DFT results

Task: estimate the LDA result for Si substituting for P in Y2PCl3 (space group P4/mmm) (1 in 4) (remark: doubtful).
Answer: density of states within about 0.4 eV of the Fermi level 0.209 states/eV per atom

Q: What does GGA-PBE give for substitutional As on the Ge site in Cl1 Ge2 P1 Zr2 (space group #99) (1 in 8) (remark: doubtful)?
A: The density of states within about 0.4 eV of the Fermi level is 0.270 states/eV per atom.

Task: estimate the GGA-PBEsol result for substitutional Ti on the Y site in N3 Sc2 Y1 (space group #164) (1 in 6).
Answer: density of states within about 0.4 eV of the Fermi level 0.072 states/eV per atom

Task: estimate the r²SCAN result for substitutional N on the C site (site 1 of 6) in C2 Hf1 Ta1 (space group #8) (16.7% N).
Answer: density of states within about 0.4 eV of the Fermi level 0.263 states/eV per atom

Q: What does LAK give for C4 Hf1 Nb2 Ta1 (space group #65)?
A: The density of states within about 0.4 eV of the Fermi level is 0.298 states/eV per atom.

Task: estimate the LDA result for substitutional Ti on the Sc site in L12 scandium trialuminide (25% Ti).
Answer: density of states within about 0.4 eV of the Fermi level 0.320 states/eV per atom

Q: What does GGA-PBEsol give for Bi substituting for Pt in PtTe (space group R-3m) (1 in 14)?
A: The density of states within about 0.4 eV of the Fermi level is 0.477 states/eV per atom.

Task: estimate the LDA result for neutral Ti on the Cr site in C2 Cr1 Ti1 (space group #166) (28-atom cell).
Answer: density of states within about 0.4 eV of the Fermi level 0.530 states/eV per atom

Q: What does WC give for an ultrathin sheet of niobium diselenide (remark: doubtful)?
A: The density of states within about 0.4 eV of the Fermi level is 0.703 states/eV per atom.

Task: estimate the GGA-PBEsol result for a neutral Fe vacancy in FeCo6Pt (space group P4/mmm) (32-atom cell).
Answer: density of states within about 0.4 eV of the Fermi level 1.235 states/eV per atom, spin polarisation near the Fermi level -56.06 %, net spin moment of the cell 48.63 μB and largest spin moment on one atom 2.489 μB

Task: estimate the GGA-PBEsol result for D03 Mg3La.
Answer: density of states within about 0.4 eV of the Fermi level 0.495 states/eV per atom, shear modulus (Hill average) 27.61 GPa, Young's modulus (Hill average) 67.26 GPa, elastic constant C11 62.49 GPa, elastic constant C12 28.42 GPa and elastic constant C44 38.15 GPa

Task: estimate the LDA result for niobium carbide (space group #216).
Answer: density of states within about 0.4 eV of the Fermi level 0.514 states/eV per atom

Q: What does GGA-PBE give for substitutional Sb on the Ta site in ditantalum nitride (space group #162) (16.7% Sb)?
A: The density of states within about 0.4 eV of the Fermi level is 0.365 states/eV per atom.

Task: estimate the LDA result for substitutional P on the Se site in S3 Se1 Ta1 W1 (space group #156) (1 in 4) (remark: doubtful).
Answer: density of states within about 0.4 eV of the Fermi level 0.471 states/eV per atom

Task: estimate the BLYP result for Ge2 Pb1 Si1 (space group #8).
Answer: density of states within about 0.4 eV of the Fermi level 0.120 states/eV per atom

Task: estimate the WC result for substitutional C on the N site (site 1 of 2) in Hf1 N1 W1 (space group #157) (11.1% C).
Answer: density of states within about 0.4 eV of the Fermi level 0.300 states/eV per atom

Task: estimate the GGA-PBEsol result for a neutral Zr-on-Hf antisite in HfZrC2 (space group R-3m) (under +1% of biaxial strain in the (0001) plane ({111} on the underlying cubic axes), 32-atom cell).
Answer: density of states within about 0.4 eV of the Fermi level 0.162 states/eV per atom

Q: What does GGA-PBE give for substitutional P on the Se site (next to 3 Cu and 1 Zn) in Cu1 Se2 Zn1 (space group #160) (25% P)?
A: The density of states within about 0.4 eV of the Fermi level is 0.528 states/eV per atom.

Task: estimate the GGA-PBE result for the neutral Au self-interstitial in gold (27-atom cell) (remark: doubtful: the k-mesh, or the interpolation on it, may be too coarse).
Answer: density of states within about 0.4 eV of the Fermi level 0.302 states/eV per atom

Task: estimate the GGA-PBEsol result for spinel NiIn2O4.
Answer: density of states within about 0.4 eV of the Fermi level 0.429 states/eV per atom, spin polarisation near the Fermi level -99.09 % and largest spin moment on one atom 1.557 μB

Task: estimate the r²SCAN result for C1 N1 Nb1 Ta1 (space group #156).
Answer: density of states within about 0.4 eV of the Fermi level 0.378 states/eV per atom

Q: What does optB86b-vdW give for substitutional Nb on the W site in Al5 Cu1 Mo1 W1 (space group #123) (1 in 4)?
A: The density of states within about 0.4 eV of the Fermi level is 0.205 states/eV per atom.

Q: What does MS2 give for a neutral Ge-on-Co antisite (6-fold site) in Ti4Co7Ge6 (space group Im-3m) (34-atom cell) (remark: doubtful)?
A: The density of states within about 0.4 eV of the Fermi level is 0.803 states/eV per atom.

Task: estimate the PBE+D3(BJ) result for substitutional Sb on the S site in Hf1 S1 Te1 (space group #187) (1 in 8).
Answer: density of states within about 0.4 eV of the Fermi level 0.449 states/eV per atom

Q: What does r²SCAN give for substitutional Ge on the Al site in Al2 Th1 (space group #227) (1 in 16)?
A: The density of states within about 0.4 eV of the Fermi level is 0.723 states/eV per atom.

Task: estimate the PW91 result for Zr substituting for Lu in B2 LuAu (space group Pm-3m) (25% Zr).
Answer: density of states within about 0.4 eV of the Fermi level 0.731 states/eV per atom

Q: What does GGA-PBEsol give for a neutral B monovacancy in tetragonal diiron boride (space group #140) (24-atom cell)?
A: The density of states within about 0.4 eV of the Fermi level is 0.938 states/eV per atom, the spin polarisation near the Fermi level is -0.27 %, the net spin moment of the cell is 27 μB and the largest spin moment on one atom is 1.857 μB.

Task: estimate the r²SCAN result for neutral Ti on the Mo site in La2 Mo1 N4 Ti1 (space group #187) (32-atom cell).
Answer: density of states within about 0.4 eV of the Fermi level 0.231 states/eV per atom

Task: estimate the GGA-PBE result for TiCuAl4 (space group I4/mmm) (remark: doubtful).
Answer: density of states within about 0.4 eV of the Fermi level 0.747 states/eV per atom

Task: estimate the GGA-PBE result for Br substituting for S (next to 3 V) in WVS4 (space group P-6m2) (25% Br) (remark: doubtful).
Answer: density of states within about 0.4 eV of the Fermi level 0.117 states/eV per atom

Q: What does GGA-PBE give for half-Heusler MgCuBi (space group #216)?
A: The density of states within about 0.4 eV of the Fermi level is 0.180 states/eV per atom.

Task: estimate the r²SCAN result for a neutral C monovacancy (site 5 of 6) in C3 Mo1 Si2 (space group #156) (48-atom cell).
Answer: density of states within about 0.4 eV of the Fermi level 0.246 states/eV per atom